First-principles data

## Ti2WPtSi4 (titanium tungsten platinum silicide) (space group Pm), under 4 GPa pressure
DFT (r2SCAN) results
computed energy gap: 0.00 eV

## BaSnHf2O6 (barium tin hafnium oxide) (space group P4/mmm)
HSE06@PBE results
computed energy gap: 4.33 eV